the reaction CHCHO* + O* → CHCO* + OH* on Mo(111) by optB88-vdW//rev-vdW-DF2 (remark: the same calculation in rev-vdW-DF2 missed its lab check) => activation energy relative to the separately adsorbed reactants 1.65 eV